At the binary-encounter-Bethe (BEB) theory on Hartree-Fock orbitals with an ωB97M-V threshold level, gaseous S(NEt2)2 (name: bis(diethylamido)sulfur) (remark: not checked against measurements) shows a total electron ionization cross section at 70 eV of 28.9 Å², a total electron ionization cross section at 100 eV of 28.2 Å², a total electron ionization cross section at 200 eV of 22.4 Å², a total electron ionization cross section at 500 eV of 13.1 Å² and a total electron ionization cross section at 1000 eV of 7.93 Å².

At the binary-encounter-Bethe (BEB) theory on G0W0 levels//ωB97X-D3(BJ) level, gaseous C2F3Br (name: bromotrifluoroethylene) (remark: not checked against measurements) shows a total electron ionization cross section at 70 eV of 10.1 Å², a total electron ionization cross section at 100 eV of 10.3 Å², a total electron ionization cross section at 200 eV of 8.86 Å², a total electron ionization cross section at 500 eV of 5.57 Å² and a total electron ionization cross section at 1000 eV of 3.47 Å².